formula & symmetry & system & theory & remark & result & expt. \\
\hline
SiGe$_{2}$N$_{4}$ & P2$_{1}$/m & (010) slab, d$_{slab}$ = 4.5 Å & WC & - & electron affinity 5.48 eV & - \\
FeTaO$_{4}$ & P2$_{1}$/c & - & MACE-MPA-0 (machine-learned potential) & not the ground state & atomic volume 11.5 A^3/atom & - \\
FeB-type ZrSi & - & (001) slab, d$_{slab}$ = 10.6 Å & DFT-LDA & - & electronic DOS in a window of about ±0.2 eV centered on the Fermi energy 0.719 states/eV per atom & - \\
VO$_{2}$(R) & - & (001) slab, d$_{slab}$ = 7.1 Å & DFT (PBE) & - & E$_{vac}$ − E$_{F}$ 4.82 eV & VO2 (P21/c): work function = 4.81 eV \\